Computed values

[rev-vdW-DF2] reaction HiPr-amd* → iPr-amd* + H* on Al/Cu-terminated η2-CuAl(001) (axes b < c < a), HiPr-amd: N,N'-diisopropylacetamidine, iPr-amd: N,N'-diisopropylacetamidinate (remark: this method missed its lab check; the barrier may be far too high, as the path may not begin at the reactant's lowest pose): E_a from the adsorbed reactant = 0.97 eV, transition-state energy relative to the gas-phase reactant = -0.99 eV
[r²SCAN+rVV10//rev-vdW-DF2] the reaction SiH2Cl2* → SiH2Cl* + Cl* on Ni/Si-terminated NiSi(111) precovered with 8.6 CO per nm², 1.16 nm² cell (remark: the same calculation in rev-vdW-DF2 missed its lab check on clean surfaces' barriers; the surface itself rearranges; the barrier may be too high, as the path starts above the reactants' lowest state; the layer rearranges into a higher form than its reference, and a lower one may exist): E_a from the adsorbed reactant = 3.08 eV
[rev-vdW-DF2] reaction ZrCp2Cl2* → ZrCp2Cl* + Cl* on Si-terminated ZrSi2(021) (axes c < a < b) (remark: this method missed its lab check; DFT didn't follow the whole path): E_a from the adsorbed reactant = 0.30 eV, transition-state energy relative to the gas-phase reactant = -0.79 eV
[rev-vdW-DF2] conversion of adsorbed NH3 to adsorbed NH2 plus adsorbed hydrogen on Ir(111) covered beforehand by 1.9 hfac per nm², 1.61 nm² cell, hfac: hexafluoroacetylacetonate (remark: this method missed its lab check on clean surfaces' barriers): E_a from the adsorbed reactant = 1.59 eV
[r²SCAN+rVV10//rev-vdW-DF2] reaction Ta((CH3)3CN)(HN(CH3)2)(N(CH3)2)2N* → Ta((CH3)3CN)(N(CH3)2)2N* + HN(CH3)2* on N-terminated ε-TaN(10-11) (remark: the same calculation in rev-vdW-DF2 missed its lab check): E_a from the adsorbed reactant = 0.40 eV
[rev-vdW-DF2] reaction Ru(C6H6)(chd)* → Ru(cyclo[CH2CHCHCHCHCH])(C6H6)* + H* on Al-terminated RuAl(100) precovered with 4.3 C2H5 per nm², 1.61 nm² cell, chd: 1,3-cyclohexadiene (remark: this method missed its lab check on clean surfaces' barriers): E_a from the adsorbed reactant = 1.05 eV, transition-state energy relative to the gas-phase reactant = 0.53 eV, ΔΔE_TS (covered − clean, each vs. gas phase) = 0.41 eV
[optB88-vdW//rev-vdW-DF2] the reaction H2O* → OH* + H* on Rh(211) precovered with 7.5 O per nm², 1.07 nm² cell (remark: the same calculation in rev-vdW-DF2 missed its lab check on clean surfaces' barriers): E_a from the adsorbed reactant = 1.16 eV, reverse reaction barrier with respect to separately adsorbed products = 0.95 eV, transition-state energy relative to the gas-phase reactant = 0.61 eV, ΔΔE_TS (covered − clean, each vs. gas phase) = 0.57 eV
[rev-vdW-DF2] the reaction CH3OH* → CH2OH* + H* on Mo(110) precovered with 1.1 PhMe per nm², 1.75 nm² cell (remark: this method missed its lab check on clean surfaces' barriers): E_a from the adsorbed reactant = 0.68 eV, reverse reaction barrier with respect to separately adsorbed products = 1.11 eV
[rev-vdW-DF2] fragmentation of adsorbed HCN into adsorbed CH and one nitrogen adatom on the Si-terminated (112) face of tetragonal WSi2 with silicon predeposited at an areal density of 14.5 atoms/nm², lateral cell area: 1.24 nm² (remark: this method missed its lab check on clean surfaces' barriers; an adsorbed state may be short-lived; the surface itself rearranges; the search may have missed a lower arrangement of the layer): E_a from the adsorbed reactant = 0.27 eV
[rev-vdW-DF2] CH3C(ads) → CH2C(ads) + H(ads) on CoSi2(110) with mixed Co/Si termination (remark: this method missed its lab check): E_a from the adsorbed reactant = 0.98 eV
[rev-vdW-DF2] the reaction Al(N(CH3)2)3* → Al(N(CH3)2)2* + N(CH3)2* on Al-terminated NiAl(100) (remark: this method missed its lab check): E_a from the adsorbed reactant = 0.66 eV, transition-state energy relative to the gas-phase reactant = -2.74 eV
[RPBE//rev-vdW-DF2] elementary step PF2* + * → PF* + F* on Pt(111): E_a from the adsorbed reactant = 1.25 eV
[optB88-vdW//rev-vdW-DF2] NH2* → NH* + H* over Ru(10-15) with a NH precoverage of 8.9 per nm², lateral cell area: 1.35 nm² (remark: the same calculation in rev-vdW-DF2 missed its lab check on clean surfaces' barriers): E_a from the adsorbed reactant = 1.68 eV, ΔΔE_TS (covered − clean, each vs. gas phase) = 1.09 eV
[rev-vdW-DF2] splitting of surface-bound SiHCl3 into adsorbed SiHCl2 and one chlorine adatom on the silicon-terminated (112) face of tetragonal MoSi2 precovered with 5.6 iodine atoms per square nanometer, lateral cell area: 1.24 nm² (remark: this method missed its lab check on clean surfaces' barriers; the surface itself rearranges; the barrier may be too high, as the path starts above the reactants' lowest state; the layer rearranges into a higher form than its reference, and a lower one may exist; the search may have missed a lower arrangement of the layer): E_a from the adsorbed reactant = 1.75 eV
[rev-vdW-DF2] the reaction SiHCl3* → SiCl3* + H* on Si-terminated C54-TiSi2(111) precovered with 3.7 N(CH3)2 per nm², 1.36 nm² cell (remark: this method missed its lab check on clean surfaces' barriers; the barrier may be too high, as the path starts above the reactants' lowest state; the layer rearranges into a higher form than its reference, and a lower one may exist; DFT didn't follow the whole path): E_a from the adsorbed reactant = 1.11 eV, transition-state energy relative to the gas-phase reactant = 0.72 eV
[optB88-vdW//rev-vdW-DF2] CH3CH(CH3)O(ads) → CH3CH(CH2)O(ads) + H(ads) on Ti5Si3(0001) with mixed Si/Ti termination (remark: the same calculation in rev-vdW-DF2 missed its lab check; the program warned about an electronic state; further bonds break past the saddle): E_a from the adsorbed reactant = 1.05 eV
[RPBE//rev-vdW-DF2] reaction Ti(N(CH3)2)2Cl2* → Ti(CH3NCH2)(N(CH3)2)Cl2* + H* on Al-terminated Al3Ti(110) precovered with 7.1 CH3 per nm², lateral cell area: 1.4 nm² (remark: an adsorbed state may be short-lived; the layer has a lower arrangement that the search missed; the program warned about an electronic state; the search may have missed a lower arrangement of the layer; the layer is metastable; the reactant is unbound in this method, so this means little): E_a from the adsorbed reactant = 3.09 eV
[r²SCAN+rVV10//rev-vdW-DF2] *MoO(OH)Br2 → *MoOBr2 + *OH on the Si-terminated (110) facet of Mo5Si3 (remark: the same calculation in rev-vdW-DF2 missed its lab check): E_a from the adsorbed reactant = 0.40 eV
[RPBE//rev-vdW-DF2] reaction SiH2SiH2* → 2 SiH2* on Sc/Si-terminated ScSi(010) (axes c < a < b): E_a from the adsorbed reactant = 0.78 eV
[rev-vdW-DF2] Si2Cl6* ⟶ SiCl2SiCl3* + Cl* on a 15.8 nm⁻² Si-precovered, Si-terminated PtSi(011) surface (b < a < c), lateral cell area: 1.58 nm² (remark: this method missed its lab check on clean surfaces' barriers; the search may have missed a lower arrangement of the layer; DFT didn't follow the whole path): E_a from the adsorbed reactant = 0.47 eV, transition-state energy relative to the gas-phase reactant = -0.12 eV
[RPBE//rev-vdW-DF2] reaction Cu(hfac)2* → Cu(CF3C(O)CC(CF3)O)(hfac)* + H* on Al-terminated θ-CuAl2(001) precovered with 1.6 CH3CH(CH2)CH3 per nm², 1.83 nm² cell, hfac: hexafluoroacetylacetonate (remark: the surface itself rearranges; an adsorbed state may be short-lived; it may split as it lands; the layer has a lower arrangement that the search missed; the layer rearranges into a lower form than its reference): E_a from the adsorbed reactant = 2.32 eV
[RPBE//rev-vdW-DF2] the reaction HCl* → Cl* + H* on Al-terminated γ-TiAl(110) precovered with 11.0 Cl per nm², 1.37 nm² cell (remark: the surface itself rearranges; the layer rearranges into a lower form than its reference; the layer has a lower arrangement that the search missed; counts from the reactant's rearranged layer; the top may be too high, as its layer is in a higher form than the reactant's; may include a further rebuilding of the surface; the layer is metastable): E_a from the adsorbed reactant = 3.17 eV
[optB88-vdW//rev-vdW-DF2] dissociation of SiFI2* into SiFI* and I* on the Si-terminated HfSi(210) surface (lattice parameters b < c < a) (remark: the same calculation in rev-vdW-DF2 missed its lab check): E_a from the adsorbed reactant = 0.08 eV
[r²SCAN+rVV10//rev-vdW-DF2] elementary step SiH2Cl2* → SiHCl2* + H* on CoSi(100) (Co/Si termination, CO precoverage 3.4 nm⁻²), lateral cell area: 1.17 nm² (remark: the same calculation in rev-vdW-DF2 missed its lab check on clean surfaces' barriers; the slab's lower magnetic state isn't used): E_a from the adsorbed reactant = 0.34 eV, reverse reaction barrier with respect to separately adsorbed products = 0.36 eV, transition-state energy relative to the gas-phase reactant = -1.64 eV
[RPBE//rev-vdW-DF2] reaction Hf(CH3NCH2)(N(CH3)2)2(Cp)* → Hf(N(CH3)2)2(Cp)* + CH3NCH2* on Hf/N-terminated HfN(100) (remark: only an estimate, as no saddle converged): E_a from the adsorbed reactant = 1.11 eV
[rev-vdW-DF2] reaction AlH3(N(CH3)3)* → AlH2(N(CH3)3)* + H* on Al/Sc-terminated Al3Sc(111) precovered with 2.5 (MeCp) per nm², lateral cell area: 2.03 nm² (remark: this method missed its lab check on clean surfaces' barriers; the surface itself rearranges; the layer rearranges into a higher form than its reference, and a lower one may exist; it may split as it lands; may include a further rebuilding of the surface): E_a from the adsorbed reactant = 0.29 eV
[RPBE//rev-vdW-DF2] the reaction CH3NCCH2* → CH3N* + CH2C* on Al-terminated Ni2Al3(10-11) (remark: the barrier may be far too high, as the path may not begin at the reactant's lowest pose): E_a from the adsorbed reactant = 1.72 eV, transition-state energy relative to the gas-phase reactant = -0.60 eV
[rev-vdW-DF2] reaction Si3H8* → SiH3SiH2SiH2* + H* on Si-terminated IrSi(011) (axes b < a < c) precovered with 4.4 PF3 per nm², lateral cell area: 1.57 nm² (remark: this method missed its lab check on clean surfaces' barriers): E_a from the adsorbed reactant = 0.97 eV, reverse reaction barrier with respect to separately adsorbed products = 1.72 eV, transition-state energy relative to the gas-phase reactant = 0.58 eV
[optB88-vdW//rev-vdW-DF2] reaction AlCl* → Al* + Cl* on Al/Rh-terminated RhAl(110) precovered with 5.9 Cl per nm², lateral cell area: 1.01 nm² (remark: the same calculation in rev-vdW-DF2 missed its lab check on clean surfaces' barriers; an adsorbed state may be short-lived; only an estimate, as no saddle converged): E_a from the adsorbed reactant = 1.39 eV, reverse reaction barrier with respect to separately adsorbed products = 0.09 eV
[RPBE//rev-vdW-DF2] the reaction SiH3CH3* → CH3* + SiH3* on Si-terminated NbSi2(10-12) precovered with 5.2 I per nm², 1.53 nm² cell (remark: the surface itself rearranges; an adsorbed state may be short-lived; the layer rearranges into a higher form than its reference, and a lower one may exist; a lower path, on which other bonds change too, may exist; the reactant is unbound in this method, so this means little): E_a from the adsorbed reactant = 2.28 eV